DFT results

compound, system, functional, remark, lowest-energy charge state with the Fermi level at the valence-band maximum of monoclinic ZrO2 [e], equilibrium charge state q for E_F at the monoclinic ZrO2 CBM [e]
"near-interface V_O, monoclinic ZrO2(001) on amorphous SiO2", "in monoclinic ZrO2, 5.9 Å from interface 1, at a 3-Zr coordinated site", TASK, one site in one model; shallow levels aren't counted, 2, -1